Computed values

Within r2SCAN+U+rVV10, CrFeO₂Cl₂ (space group #25) is found to have an E_hull of 28 meV per atom and a mass density of 3.62 g/cm^3.

La₄As₂TeSe (space group #10) was studied in r2SCAN+rVV10, where its V_zz at the Te nucleus equals -1.18 ×10²¹ V/m², its EFG asymmetry parameter η at the Te site equals 0.74, its V_zz at the Se nucleus equals 0.50 ×10²¹ V/m² and its EFG asymmetry parameter η at the Se site equals 0.46.